With BLYP, we obtain for hcp elemental tin (P6_3/mmc) (under 3 GPa) (remark: doubtful) an avg. Fermi velocity v_F of 11.65 10⁵ m/s. Calculations on trinickel silicide (Pm-3m) (under 2.5 GPa) with WC yield an avg. Fermi velocity v_F of 1.692 10⁵ m/s. With DFT-PBEsol, we obtain for AgAuCuIn (P3m1) (remark: doubtful) an avg. Fermi velocity v_F of 10.27 10⁵ m/s. With DFT (r2SCAN), we obtain for ordered Sn0.5Ge0.5 (P6_3/mmc) an avg. Fermi velocity v_F of 9.859 10⁵ m/s and a relative energy E_rel (reference: Cm structure) of 210.4 meV per atom.